DFT results

At the r²SCAN level, La2O2(CO3) (Ama2) shows an average Bader volume per La atom of 18.7 Å^3, an average Bader volume per C atom of 3.6 Å^3 and an average Bader volume per O atom of 14.9 Å^3.